Calculated properties

vacancy on the Ga site near the interface of Al2O3 and As-terminated In0.5Ga0.5As (001), interface 1 (Al2O3 on the upper As-terminated (001) face of In0.5Ga0.5As), 5.4 Å into In0.5Ga0.5As, bonded to 4 As by DFT-r2SCAN (remark: one site in one model; one charge is only metastable; not converged with the cell's size; the same calculation in HSE06 missed its lab check) => transition level above valence band of In0.5Ga0.5As (-1/-2) 0.27 eV
a Ga vacancy near the interface of pseudomorphic In0.5Ga0.5As on InP(001), 2.3 Å into the In0.5Ga0.5As from interface 1, at a site bonded to 4 As by TASK (remark: one site in one model; one charge is only metastable; the defect moves or rebonds away from this site; not converged with the cell's size; the same calculation in HSE06 missed its lab check) => transition level above valence band of In0.5Ga0.5As (+3/+1) -0.35 eV, transition level above valence band of In0.5Ga0.5As (+2/+1) -0.65 eV, transition level above valence band of In0.5Ga0.5As (-1/-2) -0.25 eV